Formula	Space group	System	Functional	Remark	Result
zircon-type ZrSiO4	-	substitutional F on the O site (F_O), charge 0, spin 1/2, about Cs symmetry, nucleus: Zr with 7 O at 2.12 to 2.34 Å, with the most spin	HSE06	not checked against measurements; this charge is never the stable one	quadrupole coupling eQVzz/h of ⁹¹Zr 17.2 MHz; field-gradient asymmetry η 0.73
corundum (alumina)	-	substitutional Mn on the Al site (Mn_Al), charge 0, spin 2, about C1 symmetry, nucleus: Mn with 6 O at 1.88 to 2.08 Å, part of the defect and with the most spin	DD-PBE0 on HSE06 geometries	not checked against measurements	quadrupole coupling eQVzz/h of ⁵⁵Mn 82.9 MHz
reaction Ni(CH2CHCH2)(Cp)* → Ni(CH2CHCH2)* + (Cp)* on Al/Ni-terminated NiAl(110) precovered with 10.7 H per nm²	-	supercell area of 0.94 nm²	rev-vdW-DF2	a lower path may have been missed; DFT didn't follow the whole path	Ni-C distance in the transition state (breaking bond) 2.06 Å; magnitude of the transition state's imaginary frequency (rigid slab) 116 cm-1; net Bader charge on the adsorbate in the transition state 0.09 e; zero-point correction to the forward barrier -0.05 eV
Ru(0001) with 0.25 ML of O in hcp hollows, (2×2)	-	band of the rock of CH3 bonded to Pt (6 modes per cell) at the reacting site after the step Pt(MeCp)Me3 → C9H15Pt* + H* (Pt(MeCp)Me3 dissociates at a C-H bond of the ring's methyl), 1.0 nm² surface cell	rev-vdW-DF2	such values missed their lab check in r2SCAN+rVV10; the product may have lower forms	harmonic wavenumber (intensity-weighted mean) 849 cm-1
α-tin monoxide	-	pair made of substitutional Na on the Sn site and H at an interstitial site (Na_Sn–H_i), charge 0, C1 symmetry, local vibrational mode: the highest of 3, mainly a stretch of O-H	HSE06 at r2SCAN's lattice	-	harmonic wavenumber 3492 cm-1
α-cristobalite SiO2(101) with 4.9 single silanols per nm²	-	band of the umbrella of CH3 bonded to O (2 modes per cell) at the reacting site after the step O-Hf(OMe)3* + H2O → O-Hf(OH)(OMe)2* + MeOH (earlier: Hf(OMe)4 monomer binds at O-H and loses OMe as MeOH), 1.6 nm² cell	rev-vdW-DF2	such values missed their lab check in r2SCAN+rVV10; the product may have lower forms	harmonic wavenumber (intensity-weighted mean) 1429 cm-1
amorphous Ga-Zn oxide (Ga:Zn = 5:1)	-	O atom (bonded to 3 Ga; 2.87 Å from the defect) at interstitial H (charge +1; as a hydroxyl; nearest metals Ga at 2.5 Å, Ga at 2.6 Å, Ga at 3.1 Å, Ga at 3.4 Å and Ga at 3.5 Å)	HSE06 on r2SCAN geometries	such values missed their lab check; a learned potential made the glass	quadrupole coupling C_Q of ¹⁷O 5.62 MHz
wurtzite AlN	P63mc	S on N's site next to a vacancy of N, charge +1, spin 1/2, about C1 symmetry, nucleus: Al with 3 N at 1.87 to 1.89 Å, 3.12 Å from the atom with the most spin	HSE06	-	quadrupole coupling eQVzz/h of ²⁷Al 11.0 MHz; field-gradient asymmetry η 0.40; net spin on the atom (in its Voronoi cell) 0.154 electrons; net s spin on the atom (in its PAW sphere) 0.017 electrons; net p spin on the atom (in its PAW sphere) 0.031 electrons; net d spin on the atom (in its PAW sphere) 0.006 electrons